DFT-r2SCAN gives a N-on-O substitution in monoclinic hafnium dioxide (#14) (charge +2, at a 3-fold site of O, C1 symmetry, local vibrational mode: the only one, mainly a stretch of O-N) a fractional contribution of the defect's nitrogen atom to the kinetic energy of the mode of 0.56 and a normalized kinetic energy distribution (KED) weight in the mode for a neighboring O atom 1.41 Å away from the defect's N of 0.43.